{"formula": "rhombohedral Nb₂InC", "sg": "R3̄m, #166", "lab value": "Nb2InC (P63/mmc): density 8.3 g/cm³", "xc": "r2SCAN meta-GGA", "crystal density [g/cc]": 8.142, "average distance from each atom to its closest neighbor [angstrom]": 2.404, "lattice parameter along the a axis [angstrom]": 3.188, "c-axis length [angstrom]": 21.74, "mean distance between the niobium site and the 3 closest atoms [angstrom]": 2.185}
{"formula": "orthorhombic CaHfO₃", "sg": "Cmcm, #63", "xc": "MACE-MPA-0 (machine-learned potential)", "remark": "without LO-TO splitting", "maximum zone-center phonon frequency (no LO-TO splitting) [cm^-1]": 733}
{"formula": "CdSnPAs", "sg": "R3m", "xc": "GGA-PBEsol", "remark": "without LO-TO splitting", "maximum zone-center phonon frequency (no LO-TO splitting) [cm^-1]": 316}
{"formula": "tetragonal Pd₂AuAl", "sg": "P4/mmm, #123", "xc": "GGA-PBEsol", "near-Fermi-level density of states (DOS, window half-width ≈ 0.2 eV) [states/eV per atom]": 0.315, "average vF [10⁵ m/s]": 8.311, "G_Hill [GPa]": 53.31, "Hill-averaged Young's modulus [GPa]": 145.5, "elastic constant C11 [GPa]": 236.5, "elastic constant C12 [GPa]": 136.6}
{"formula": "trigonal Ru₃Ge₂", "sg": "P3̄m1, #164", "xc": "HSE06 hybrid DFT", "volume per atom [A^3/atom]": 14.8}
{"formula": "monoclinic Sc₃BiSeTe₅", "sg": "Cm, #8", "xc": "r2SCAN+rVV10", "crystal density [g/cc]": 5.821, "average distance from each atom to its closest neighbor [angstrom]": 2.872, "lattice parameter along the a axis [angstrom]": 20.53, "unit-cell parameter b [angstrom]": 4.113, "c-axis length [angstrom]": 7.212, "cell angle beta (conventional cell) [deg]": 96.24}
{"formula": "monoclinic VW₂S₄", "sg": "C2/m, #12", "xc": "GGA-PBEsol", "lowest q = 0 optical phonon frequency ν_opt (minus sign if imaginary) [cm^-1]": 137.6}
{"formula": "rhombohedral LiSbSe₂", "sg": "R3̄m, #166", "xc": "r2SCAN meta-GGA", "conduction-band effective mass [m_e]": 0.20}
{"formula": "monoclinic InAl₃Ga₂N₆", "sg": "Cm, #8", "case": "-3% biaxial strain in the (001) plane", "xc": "r2SCAN meta-GGA", "first-shell In bond distance (max.) [angstrom]": 2.152, "strain perpendicular to the (001) plane [%]": 1.606}
{"formula": "trigonal ZrNbCSi", "sg": "P3̄m1, #164", "xc": "DFT-LDA", "ΔHf [eV per atom]": -0.72}
{"formula": "cubic V₃In", "sg": "Pm3̄n, #223", "xc": "HSE12s", "magnetic moment [μB/atom]": 1.48}
{"formula": "rhombohedral LaAuO₂", "sg": "R3̄m, #166", "xc": "r2SCAN meta-GGA", "volume per atom [A^3/atom]": 19.4}
{"formula": "tetragonal Cs₂KOBr", "sg": "P4/mmm, #123", "xc": "HSE06 hybrid DFT", "volume per atom [A^3/atom]": 35.9}
{"formula": "orthorhombic YInTe₂", "sg": "Amm2, #38", "xc": "HSEsol", "calculated Eg^dir [eV]": 0.415}
{"formula": "orthorhombic SnH₃Cl", "sg": "Cmc2₁, #36", "case": "at 4 GPa", "xc": "rVV10", "remark": "without LO-TO splitting", "maximum zone-center phonon frequency (no LO-TO splitting) [cm^-1]": 1993}
{"formula": "rhombohedral Sr₃V₂O₈", "sg": "R3̄m, #166", "case": "+1.5% biaxial strain in the (10-10) plane", "xc": "r2SCAN meta-GGA", "ΔE vs. the undeformed cell [meV atom⁻¹]": 3.359, "average in-plane normal stress (+ tensile, − compressive) [GPa]": 2.459}
{"formula": "α-quartz SiO₂", "lab value": "thermal conductivity 7.6 W/(m K) (quartz, 293 K), thermal conductivity 6.2 W/(m K) (α-quartz, single crystal, in the basal plane, 293 K), thermal conductivity 13 W/(m K) (quartz, single crystal, along c, approximate value)", "xc": "GGA-PBEsol", "lowest q = 0 optical phonon frequency ν_opt (minus sign if imaginary) [cm^-1]": 121.4, "lattice thermal conductivity at room temperature, averaged over x, y and z [W/(m K)]": 5.223, "κL (⊥ c, 300 K) [W/(m K)]": 4.140, "κph ∥ c at room temperature [W/(m K)]": 7.388, "directionally averaged lattice thermal conductivity at room temperature without isotope scattering [W/(m K)]": 5.233}
{"formula": "tetragonal Rb₂SeCl₄IBr", "sg": "I4mm, #107", "case": "+1.2% biaxial strain in the (110) plane", "xc": "PBEsol+D3(BJ)", "volume per atom [A^3/atom]": 28.6}
{"formula": "Mg4Rh2SnGe", "sg": "P-6m2", "xc": "GGA-PBEsol", "ΔHf [eV per atom]": -0.46}
{"formula": "tetragonal HfPdNi₂Ge₂", "sg": "P4mm, #99", "case": "+1% biaxial strain in the (001) plane", "xc": "WC", "near-Fermi-level density of states (DOS, window half-width ≈ 0.2 eV) [states/eV per atom]": 0.992}
{"formula": "orthorhombic ordered Hf₀.₂Zr₀.₈", "sg": "Immm, #71", "case": "+2% biaxial strain in the (010) plane", "xc": "r2SCAN meta-GGA", "remark": "without LO-TO splitting", "maximum zone-center phonon frequency (no LO-TO splitting) [cm^-1]": 164}
{"formula": "rhombohedral FrBaF₃", "sg": "R3c, #161", "xc": "B3LYP+SOC", "bulk modulus K [GPa]": 30}
{"formula": "tetragonal Mg₃BeN₂O", "sg": "P4/mmm, #123", "xc": "HSE06 hybrid DFT", "calculated Eg^dir [eV]": 2.530}
{"formula": "TiSe", "sg": "P-6m2", "xc": "GGA-PBEsol", "remark": "without LO-TO splitting", "maximum zone-center phonon frequency (no LO-TO splitting) [cm^-1]": 293}
{"formula": "orthorhombic Hf₂Zr₂CN", "sg": "Cmmm, #65", "xc": "HSE06 hybrid DFT", "ΔHf [eV per atom]": -1.03}
{"formula": "monoclinic Bi₂Si₂O₇", "sg": "C2/m, #12", "case": "at 6 GPa", "xc": "r2SCAN meta-GGA", "volume per atom [A^3/atom]": 12.9}
{"formula": "monoclinic K₂ThGeSeS₃", "sg": "Pm, #6", "xc": "PET-OMat-S (machine-learned potential)", "remark": "without LO-TO splitting", "maximum zone-center phonon frequency (no LO-TO splitting) [cm^-1]": 279}
{"formula": "tetragonal RhPt₂Zn", "sg": "P4/mmm, #123", "xc": "HSE06 hybrid DFT", "volume per atom [A^3/atom]": 14.3}
{"formula": "tetragonal ErFe₂Si₂", "sg": "I4/mmm, #139", "xc": "r2SCAN meta-GGA", "remark": "doubtful: the cell isn't fully relaxed", "near-Fermi-level density of states (DOS, window half-width ≈ 0.2 eV) [states/eV per atom]": 0.876, "near-EF spin polarization [%]": -56.20, "max. atomic spin moment ms [μB]": 2.864}
{"formula": "cubic Sc₄Cu₃Ag", "sg": "Im3̄m, #229", "xc": "GGA-PBEsol", "crystal density [g/cc]": 5.722, "average distance from each atom to its closest neighbor [angstrom]": 2.825, "lattice parameter along the a axis [angstrom]": 6.524, "average distance between Ag and its 8 nearest neighbours [angstrom]": 2.825, "average distance between Cu and its 8 nearest neighbours [angstrom]": 2.825}
{"formula": "LuTi2Al3Ga", "sg": "Fmm2", "xc": "PET-OMAD-S (machine-learned potential)", "polycrystalline transverse sound velocity [km s⁻¹]": 3.032, "θD from the mean sound velocity [K]": 387.8}
{"formula": "ZrNbRu", "sg": "I4mm", "case": "on the lattice of TaNbRu", "xc": "r2SCAN meta-GGA", "near-Fermi-level density of states (DOS, window half-width ≈ 0.2 eV) [states/eV per atom]": 0.413, "average vF [10⁵ m/s]": 6.260}